Computed values

Within transition-state theory on HSE06-D3(BJ)//r²SCAN+rVV10 (no better than guessing on published processes), the initial uptake of bis(ethylcyclopentadienyl)ruthenium after the inhibitor (dimethylamino)trimethylsilane (100 Pa; a layer with a one-molecule gap in each cell wherever it stays, which leaves SiOCH with none) on Cu2O(100) with 5.6 bridging OH per nm² (a model of copper's native oxide) versus methylated amorphous SiO2 (a model of SiOCH), with 2.8 Si-CH3 and 1.4 OH per nm² (precursor at 10 Pa) (remark: r2SCAN+rVV10 missed its lab check on sticking probabilities; first steps on ideal surfaces, not a film's selectivity; one patch of a glass that a learned potential made; the slab may have a lower form; this approach missed its lab check on selectivity; uptake on SiOCH may be too high; uptake on oxidised Cu is rough) is found to have a log10(rate on oxidised Cu / rate on SiOCH) at 250 °C of 3.6 and a log10(rate on oxidised Cu / rate on SiOCH) at 350 °C of 2.2.